Calculated properties

1. clean Cu(111) surface, reaction HfCp(NMe2)3 → Hf(C5H5)(NMe2)2* + NMe2* (HfCp(NMe2)3 = (cyclopentadienyl)tris(dimethylamido)hafnium) at a full inhibitor layer of 2,2,6,6-tetramethyl-3,5-heptanedione (enol) (bound by Hthd → C11H19O2* + ½ H2; 1.3 per nm²), 1.48 nm² surface unit cell: r2SCAN+rVV10 (remark: an unconfirmed saddle; the inhibitors move aside, over an unknown barrier) Bader net atomic charge of the reacting Hf at the saddle point 2.23 e, Bader net atomic charge of the reacting N at the saddle point -1.17 e
2. amorphous HfO2 with 6.7 OH per nm², reaction O-H* + Hf(NMe2)4 → O-Hf(NMe2)3* + HNMe2 (Hf(NMe2)4 = tetrakis(dimethylamido)hafnium) at a full inhibitor layer of hexafluoroacetylacetone (enol) (bound by Hhfac + OH* → C5HO2F6* + H2O; 2.5 per nm²), less one molecule per cell,, 1.19 nm² cell: r2SCAN+rVV10 (remark: one patch of a glass that a learned potential made; the reference layer relaxed to a lower form) Bader net atomic charge of the reacting Hf at the saddle point 2.44 e, Bader net atomic charge of the reacting N at the saddle point -1.20 e
3. α-cristobalite SiO2(101) with 4.9 single silanols per nm², reaction O-HfCl3* + H2 → O-HfHCl2* + HCl (co-reactant's ligand exchange; following O-H* + HfCl4 → O-HfCl3* + HCl; the grafted Hf is bonded to one O and one OH of the surface), 1.63 nm² cell: r2SCAN+rVV10 Bader net atomic charge on the reacting Hf atom, transition state 2.51 e, Bader net atomic charge on the reacting Cl atom, transition state -0.50 e
4. β-Si$_3$N$_4$(0001) terminated with 6.0 NH$_2$ and 6.0 NH groups per nm², reaction N-Hf(NEtMe)3* + N2H4 → N-Hf(NEtMe)2(NHNH2)* + HNEtMe (co-reactant's ligand exchange; following N-H* + Hf(NEtMe)4 → N-Hf(NEtMe)3* + HNEtMe; the grafted Hf is bonded to one NH and one NH2 of the surface), surface cell area 1.50 nm²: r2SCAN+rVV10 Bader net atomic charge on the reacting Hf atom, transition state 2.49 e, Bader net atomic charge on the reacting H atom, transition state 0.47 e